## cubic diamond (C), substitutional oxygen next to substitutional magnesium, charge +1, spin 3/2, about Cs symmetry, nucleus: C with 3 C at 1.49 to 1.50 Å and 1 Mg at 2.35 Å, with the most spin
PBEsol on HSE06 geometries results
remark: the ground state is unsure
isotropic ¹³C hyperfine coupling constant: 32.5 MHz
dipolar part of the ¹³C hyperfine interaction, (A∥ − A$_{iso}$)/2: 22.9 MHz
site spin magnetisation (Voronoi-cell integration): 0.580 electrons

## 4H-SiC, nitrogen interstitial next to a titanium-on-silicon substitution, 4H polytype, charge 0, spin 1/2, on the quasi-cubic site of Si, about Cs symmetry, nucleus: C with 1 N at 1.34 Å, 2 Si at 1.85 Å and 1 Ti at 2.05 Å, 1.34 Å from the atom with the most spin
HSE results
isotropic ¹³C hyperfine coupling constant: -16.0 MHz
dipolar part of the ¹³C hyperfine interaction, (A∥ − A$_{iso}$)/2: 16.0 MHz
site spin magnetisation (Voronoi-cell integration): 0.144 electrons
site-projected net spin of p character (PAW sphere): 0.074 electrons